Computed values

According to r²SCAN+rVV10, a single F adatom on the Re(0001) surface has a shortest interatomic distance to Re at the equilibrium adsorption site (lowest in energy) of 2.21 Å, a height above the topmost atom of the clean surface at the most stable adsorption site of 1.49 Å, a Bader charge at the most stable site of -0.70 e and an abs(ms) of the adatom from Hirshfeld partitioning, lowest-energy adsorption site of 0.00 μ_B.